GGA-PBEsol predicts that monoclinic MgCd2MnS4 (Pm, No. 6) has an average electron effective mass of 0.15 m_0.

PW91 gives monoclinic MgCdZn2Se4 (Cm, No. 8) an average electron effective mass of 0.11 m_0.

LDA gives cubic TiSiO4 (F-43m, No. 216) an average electron effective mass of 3.25 m_0.

r2SCAN+D3(BJ) predicts that trigonal Ga4Te3Se (P3m1, No. 156) (remark: doubtful) has an average electron effective mass of 0.15 m_0.

r²SCAN gives rock-salt AgCl (Fm-3m, No. 225) ((111) biaxial strain, ε = +0.8%) an average electron effective mass of 0.29 m_0. As measured, unstrained AgCl (Fm-3m) has an electron mass of 0.43 m_e.

r2SCAN+D3(BJ) gives orthorhombic LiAgH2O2 (Pma2, No. 28) an average electron effective mass of 1.45 m_0.

LDA gives rhombohedral AgTaO3 (R-3c, No. 167) (-0.75% strain applied along the [0001] axis) an average electron effective mass of 0.44 m_0.

LDA predicts that δ-MgB2H8 ((100) biaxial strain, ε = -1%) has an average electron effective mass of 0.51 m_0.

r²SCAN predicts that cubic In2Ge2O7 (Fd-3m, No. 227) ((110) in-plane biaxial strain of +1%, no out-of-plane cell relaxation) has an average electron effective mass of 0.21 m_0.

GGA-PBE gives tetragonal WMoO6 (P4/n, No. 85) (-2.25% uniaxial deformation along [100], cell otherwise fixed) (remark: doubtful: the result may have an error that comes from the set-up or the analysis) an average electron effective mass of 0.27 m_0.

GGA-PBE predicts that B-Nb2O5 (C2/c) (-1.5% uniaxial strain along [100]) has an average electron effective mass of 1.20 m_0. Measurements on unstrained Nb2O5 (phase not stated) find an electron mass of 3 m_e (density-of-states).

vdW-DF predicts that monoclinic AuCuIn2O4 (C2/m, No. 12) (-2.4% uniaxial deformation along [100], cell otherwise fixed) has an average electron effective mass of 0.56 m_0.

PBE+D3(BJ) gives monoclinic Hf2ZrTiS8 (P2/m, No. 10) (+1.12% [010]/[001] shear strain) (remark: doubtful) an average electron effective mass of 0.59 m_0.

GGA-PBE predicts that HfTiO4 (Pmn21) (at 2 GPa) (remark: doubtful) has an average electron effective mass of 1.69 m_0.

r²SCAN predicts that tetragonal HfZrO4 (P-4m2, No. 115) (+3% uniaxial deformation along [001], cell otherwise fixed) has an average electron effective mass of 1.01 m_0.

GGA-PBE predicts that monoclinic In2Ga3AlN6 (Cm, No. 8) ((100) biaxial strain, ε = +1.2%) has an average electron effective mass of 0.12 m_0.

r²SCAN predicts that cubic SrI2 (Fm-3m, No. 225) ((001) in-plane biaxial strain of +3%, no out-of-plane cell relaxation) (remark: doubtful) has an average electron effective mass of 0.54 m_0.

GGA-PBEsol gives trigonal InPO4 (P3121, No. 152) (+1.5% [1-100]/[11-20] shear strain) an average electron effective mass of 0.48 m_0.

r²SCAN predicts that Sc5In2N7 (C2/m) (-0.75% biaxial strain in the (001) plane) has an average electron effective mass of 0.42 m_0.

PBE+U predicts that rhombohedral LiCoOSe (R3m, No. 160) (at 4.5 GPa) has an average electron effective mass of 2.24 m_0.

GGA-PBEsol predicts that tetragonal AlAsO4 (I-4, No. 82) ((001) biaxial strain, ε = -0.8%) has an average electron effective mass of 0.58 m_0.

PBE+SOC gives an atomically thin sheet of MoO3 (biaxial in-plane strain ε = -1.5%) (remark: doubtful: the result may have an error that comes from the set-up or the analysis) an average electron effective mass of 0.45 m_0.

GLLB-SC predicts that monoclinic SnSSe (Cc, No. 9) (+1.6% uniaxial deformation along [010], cell otherwise fixed) has an average electron effective mass of 0.37 m_0.

mBJ gives trigonal CdZn2S2Se (P3m1, No. 156) an average electron effective mass of 0.24 m_0.